{"formula": "a-SiO₂ with CH₃ bonded to surface Si at 4.1 groups/nm²", "case": "C atom (in a molecule with no bond to the surface; bonded to H, C and 2 Co) of intact adsorbed dicobalt hexacarbonyl tert-butylacetylene, coverage = 0.69/nm2", "xc": "PBEsol ΔSCF on r2SCAN+rVV10 geometries", "remark": "its lab check passed, but had no case like this; one small patch, and a learned potential made the glass", "C 1s core-level binding energy (CLBE, from the surface's pre-adsorption vacuum level, aligned to one measured peak) [eV]": 289.27}